Calculated properties

hcp Dy; vdW-DF3-opt2 (remark: 4f moments left out); m_spin(Dy): 0.00 μ_B; vs observed: ordered moment 10 μB (hcp, for Dy, approximate)